Cu6AlGe in Pmm2 by r2SCAN (remark: metallic, and in good metals electrons carry most of the heat) -> κ<sub>e</sub> (Wiedemann–Franz, 300 K) 110 W/m·K, Pugh's ductility index (B/G) 2.52, longitudinal elastic wave velocity (v<sub>l</sub>) 5.26 km/s, transverse sound velocity 2.68 km/s, mean acoustic wave velocity 3.00 km/s, θ<sub>D</sub> 388 K, minimum lattice thermal conductivity 1.1 W/m·K
Li<sub>2</sub>Ca in Fd-3m, No. 227 by r2SCAN (remark: metallic, and in good metals electrons carry most of the heat) -> κ<sub>e</sub> (Wiedemann–Franz, 300 K) 95 W/m·K, Pugh's ductility index (B/G) 4.09, longitudinal elastic wave velocity (v<sub>l</sub>) 4.46 km/s, transverse sound velocity 1.91 km/s, mean acoustic wave velocity 2.16 km/s, θ<sub>D</sub> 211 K, minimum lattice thermal conductivity 0.49 W/m·K
Heusler ScAu<sub>2</sub>In by r2SCAN (remark: metallic, and in good metals electrons carry most of the heat) -> κ<sub>e</sub> (Wiedemann–Franz, 300 K) 32 W/m·K, Pugh's ductility index (B/G) 4.61, longitudinal elastic wave velocity (v<sub>l</sub>) 3.54 km/s, transverse sound velocity 1.45 km/s, mean acoustic wave velocity 1.64 km/s, θ<sub>D</sub> 183 K, minimum lattice thermal conductivity 0.50 W/m·K
YPd<sub>2</sub>Ge<sub>2</sub> in I4/mmm, No. 139 by r2SCAN (remark: metallic, and in good metals electrons carry most of the heat) -> κ<sub>e</sub> (Wiedemann–Franz, 300 K) 36 W/m·K, Pugh's ductility index (B/G) 3.10, longitudinal elastic wave velocity (v<sub>l</sub>) 4.65 km/s, transverse sound velocity 2.21 km/s, mean acoustic wave velocity 2.49 km/s, θ<sub>D</sub> 282 K, minimum lattice thermal conductivity 0.73 W/m·K
Pd2Ga3 in P-3m1 by r2SCAN (remark: metallic, and in good metals electrons carry most of the heat) -> κ<sub>e</sub> (Wiedemann–Franz, 300 K) 41 W/m·K, Pugh's ductility index (B/G) 2.69, longitudinal elastic wave velocity (v<sub>l</sub>) 4.54 km/s, transverse sound velocity 2.26 km/s, mean acoustic wave velocity 2.54 km/s, θ<sub>D</sub> 299 K, minimum lattice thermal conductivity 0.79 W/m·K
A15 V<sub>3</sub>Ni by r2SCAN (remark: metallic, and in good metals electrons carry most of the heat) -> κ<sub>e</sub> (Wiedemann–Franz, 300 K) 7.0 W/m·K, Pugh's ductility index (B/G) 1.93, longitudinal elastic wave velocity (v<sub>l</sub>) 6.98 km/s, transverse sound velocity 3.86 km/s, mean acoustic wave velocity 4.30 km/s, θ<sub>D</sub> 552 K, minimum lattice thermal conductivity 1.5 W/m·K
HfCuGe in I4/mmm by r2SCAN (remark: metallic, and in good metals electrons carry most of the heat) -> κ<sub>e</sub> (Wiedemann–Franz, 300 K) 61 W/m·K, Pugh's ductility index (B/G) 1.70, longitudinal elastic wave velocity (v<sub>l</sub>) 4.91 km/s, transverse sound velocity 2.82 km/s, mean acoustic wave velocity 3.13 km/s, θ<sub>D</sub> 371 K, minimum lattice thermal conductivity 0.93 W/m·K
niobium indium carbide MAX phase by r2SCAN (remark: metallic, and in good metals electrons carry most of the heat) -> κ<sub>e</sub> (Wiedemann–Franz, 300 K) 31 W/m·K, Pugh's ductility index (B/G) 1.63, longitudinal elastic wave velocity (v<sub>l</sub>) 6.13 km/s, transverse sound velocity 3.56 km/s, mean acoustic wave velocity 3.95 km/s, θ<sub>D</sub> 469 K, minimum lattice thermal conductivity 1.2 W/m·K
Y<sub>3</sub>MgRh<sub>4</sub> in R-3m, No. 166 by r2SCAN (remark: metallic, and in good metals electrons carry most of the heat) -> κ<sub>e</sub> (Wiedemann–Franz, 300 K) 120 W/m·K, Pugh's ductility index (B/G) 2.62, longitudinal elastic wave velocity (v<sub>l</sub>) 4.75 km/s, transverse sound velocity 2.39 km/s, mean acoustic wave velocity 2.68 km/s, θ<sub>D</sub> 301 K, minimum lattice thermal conductivity 0.75 W/m·K
WGe2 in Pnma by r2SCAN (remark: metallic, and in good metals electrons carry most of the heat) -> κ<sub>e</sub> (Wiedemann–Franz, 300 K) 20 W/m·K, Pugh's ductility index (B/G) 1.42, longitudinal elastic wave velocity (v<sub>l</sub>) 5.56 km/s, transverse sound velocity 3.35 km/s, mean acoustic wave velocity 3.70 km/s, θ<sub>D</sub> 440 K, minimum lattice thermal conductivity 1.1 W/m·K
Y<sub>3</sub>AlC<sub>3</sub> in Pmma, No. 51 by r2SCAN+rVV10 (remark: metallic, and in good metals electrons carry most of the heat) -> κ<sub>e</sub> at 300 K (Wiedemann–Franz, r2SCAN) 22 W/m·K, Pugh's ductility index (B/G) 1.61, longitudinal elastic wave velocity (v<sub>l</sub>) 6.09 km/s, transverse sound velocity 3.55 km/s, mean acoustic wave velocity 3.94 km/s, θ<sub>D</sub> 449 K, minimum lattice thermal conductivity 1.1 W/m·K
Ba<sub>5</sub>Ga<sub>5</sub>Sn in P-6m2, No. 187 by r2SCAN (remark: metallic, and in good metals electrons carry most of the heat) -> κ<sub>e</sub> at 300 K (Wiedemann–Franz, PBEsol+SOC) 7.8 W/m·K, Pugh's ductility index (B/G) 1.59, longitudinal elastic wave velocity (v<sub>l</sub>) 3.20 km/s, transverse sound velocity 1.87 km/s, mean acoustic wave velocity 2.08 km/s, θ<sub>D</sub> 196 K, minimum lattice thermal conductivity 0.39 W/m·K
Cu<sub>4</sub>AuAl in C2/m, No. 12 by r2SCAN (remark: metallic, and in good metals electrons carry most of the heat) -> κ<sub>e</sub> (Wiedemann–Franz, 300 K) 150 W/m·K, Pugh's ductility index (B/G) 3.45, longitudinal elastic wave velocity (v<sub>l</sub>) 4.58 km/s, transverse sound velocity 2.09 km/s, mean acoustic wave velocity 2.36 km/s, θ<sub>D</sub> 299 K, minimum lattice thermal conductivity 0.88 W/m·K
Y<sub>2</sub>Co<sub>2</sub>NiB<sub>6</sub> in Cmmm, No. 65 by r2SCAN (remark: metallic, and in good metals electrons carry most of the heat) -> κ<sub>e</sub> (Wiedemann–Franz, 300 K) 29 W/m·K, Pugh's ductility index (B/G) 1.35, longitudinal elastic wave velocity (v<sub>l</sub>) 8.19 km/s, transverse sound velocity 5.00 km/s, mean acoustic wave velocity 5.52 km/s, θ<sub>D</sub> 754 K, minimum lattice thermal conductivity 2.1 W/m·K
KRh<sub>2</sub>P<sub>2</sub> in I4/mmm, No. 139 by r2SCAN (remark: metallic, and in good metals electrons carry most of the heat) -> κ<sub>e</sub> (Wiedemann–Franz, 300 K) 37 W/m·K, Pugh's ductility index (B/G) 1.63, longitudinal elastic wave velocity (v<sub>l</sub>) 4.64 km/s, transverse sound velocity 2.70 km/s, mean acoustic wave velocity 2.99 km/s, θ<sub>D</sub> 328 K, minimum lattice thermal conductivity 0.76 W/m·K
Ti<sub>3</sub>Si<sub>2</sub> in P4/mbm, No. 127 by r2SCAN (remark: metallic, and in good metals electrons carry most of the heat) -> κ<sub>e</sub> (Wiedemann–Franz, 300 K) 23 W/m·K, Pugh's ductility index (B/G) 1.37, longitudinal elastic wave velocity (v<sub>l</sub>) 8.30 km/s, transverse sound velocity 5.05 km/s, mean acoustic wave velocity 5.58 km/s, θ<sub>D</sub> 672 K, minimum lattice thermal conductivity 1.7 W/m·K